Computed values

Calculations on one impact of a neutral 25 eV Br atom on F- and NH-containing amorphous Si3N4 after atomic rearrangement (θ = 0°, impact point 0.1 Å from the uppermost Si atom, impact parameter 0.69 Å to an F at +0.6 Å and 0.10 Å to an Si at −0.8 Å relative to the top, Ts = 0 K) with r2SCAN molecular dynamics (remark: one trajectory, not a mean; a learned potential made the glass) yield a Br projectile depth at deepest penetration (from the topmost host atom, positive downward) of 0.13 Å, a nearest approach of the impinging particle to any fluorine atom of 1.65 Å, a nearest approach of the impinging particle to any nitrogen atom of 1.71 Å, a nearest approach of the impinging particle to any silicon atom of 1.89 Å, a maximum Si recoil energy in the slab of 2.07 eV and a maximum N recoil energy in the slab of 1.29 eV.

With r2SCAN molecular dynamics, we obtain for one impact of a neutral 25 eV Br atom on pristine Si(100) in the p(2×2) asymmetric-dimer structure (0 K slab, normal-incidence trajectory whose line lies 1.79 Å from one Si at the top and 0.84 Å from another Si 1.4 Å under the top) (remark: one trajectory, not a mean) a Br projectile depth at deepest penetration (from the topmost host atom, positive downward) of 3.40 Å, a nearest approach of the impinging particle to any silicon atom of 1.86 Å and a maximum Si recoil energy in the slab of 5.59 eV.